First-principles data

crystal	space group	system	method	remark	result
CuIn2S2Se2	C2	neutral S vacancy, 35-atom cell	HSE06	-	average DOS within approximately ±0.4 eV of the Fermi level 0.461 states/eV per atom
V6RhCu	Pm-3	-	BLYP	-	average DOS within approximately ±0.4 eV of the Fermi level 1.116 states/eV per atom
Sc2Fe3Ir	R-3m	neutral Fe-on-Sc antisite, 24-atom cell	PBEsol	-	average DOS within approximately ±0.4 eV of the Fermi level 0.934 states/eV per atom; near-E_F spin polarization -18.57 %; total spin moment per cell 23.7 μ_B; highest spin magnetic moment among all atomic sites 2.891 μ_B
K2NiF4-type Sr2RuO4	-	Bi-on-Ru substitution, 1 in 5	optB88-vdW	-	average DOS within approximately ±0.4 eV of the Fermi level 0.456 states/eV per atom
UBiTe	P4/nmm	-	PBEsol+SOC	-	average DOS within approximately ±0.4 eV of the Fermi level 1.847 states/eV per atom; highest spin magnetic moment among all atomic sites 2.073 μ_B; magnitude of the largest atomic orbital magnetic moment 3.193 μ_B
LaRh6Se8	R-3	B-on-Se substitution (3-fold site), 1 in 16	PBEsol	-	average DOS within approximately ±0.4 eV of the Fermi level 0.498 states/eV per atom
Mg3Y3PdCuGa	P-6	-	PBEsol	-	average DOS within approximately ±0.4 eV of the Fermi level 0.730 states/eV per atom
Sr2PdAg3Zn4	P-4m2	-	HSE06	-	average DOS within approximately ±0.4 eV of the Fermi level 0.408 states/eV per atom
InCuGa2O4	P-1	N substituting for O (site 2 of 4), 1 in 16	r²SCAN	-	average DOS within approximately ±0.4 eV of the Fermi level 0.111 states/eV per atom
Sr2CuO3	Immm	B-on-Cu substitution, 1 in 5	r²SCAN	doubtful: the average over energy may be far from the value at the Fermi level itself, and can even change the other way	average DOS within approximately ±0.4 eV of the Fermi level 0.108 states/eV per atom
InAl2C	P63/mmc	-	WC	-	average DOS within approximately ±0.4 eV of the Fermi level 0.174 states/eV per atom
BaPtGe3	I4mm	Ga-on-Ge substitution (5-fold site), 1 in 15	r²SCAN	-	average DOS within approximately ±0.4 eV of the Fermi level 0.331 states/eV per atom
InAu2Sb	Cm	-	MVS	doubtful	average DOS within approximately ±0.4 eV of the Fermi level 0.336 states/eV per atom
La3GaO	Pm-3m	Cl-on-O substitution, 1 in 8	PBEsol	-	average DOS within approximately ±0.4 eV of the Fermi level 0.727 states/eV per atom
InCr4NiSe8	F-43m	-	PBEsol	doubtful	average DOS within approximately ±0.4 eV of the Fermi level 0.413 states/eV per atom; near-E_F spin polarization 67.59 %; highest spin magnetic moment among all atomic sites 2.842 μ_B
La6Bi2AsTe3	P-1	neutral La vacancy (next to 1 As, 2 Bi and 3 Te), 36-atom cell	r²SCAN	-	average DOS within approximately ±0.4 eV of the Fermi level 0.392 states/eV per atom
Mg2HfIn	P4/mmm	Zr substituting for Hf, 1 in 8	HSE06	-	average DOS within approximately ±0.4 eV of the Fermi level 0.367 states/eV per atom
LaYAgAl	P4mm	-	HSE03	-	average DOS within approximately ±0.4 eV of the Fermi level 0.601 states/eV per atom
D0c Pt3Al	-	Li-on-Al substitution, 1 in 8	r²SCAN	doubtful: the cell's symmetry or starting geometry may have kept it from a lower structure	average DOS within approximately ±0.4 eV of the Fermi level 0.601 states/eV per atom
LaGe5	Immm	Sn-on-Ge substitution (10-fold site), 1 in 20	r2SCAN+SOC	-	average DOS within approximately ±0.4 eV of the Fermi level 0.391 states/eV per atom
SrPdSb(11-20) slab	P63/mmc	11.2 Å film	HSE06	-	average DOS within approximately ±0.4 eV of the Fermi level 0.643 states/eV per atom
Mg4ZrNb3N8	R-3m	neutral N vacancy (next to 3 Mg and 3 Nb), 32-atom cell	PBEsol	-	average DOS within approximately ±0.4 eV of the Fermi level 0.282 states/eV per atom
Au2PdSn	I-4m2	Ag-on-Pd substitution, 1 in 8	HSE06	doubtful	average DOS within approximately ±0.4 eV of the Fermi level 0.355 states/eV per atom
CoNi3Cu2Al6	Amm2	Ga-on-Al substitution (next to 6 Al, 2 Cu and 6 Ni), 1 in 12	LDA	-	average DOS within approximately ±0.4 eV of the Fermi level 0.394 states/eV per atom